Q: What does PBEsol give for ordered LiFeP$_{0.5}$Sb$_{0.5}$ (space group P4mm, tetragonal)?
A: The net magnetization is 0.09 μ_B/atom.

Q: What does LDA give for a neutral Ga vacancy in AlGaP2 (space group P-4m2) (32-atom cell, from the pure elements) (remark: doubtful: it includes the strain energy of another functional's geometry)?
A: The E$_f$ is 4.90 eV.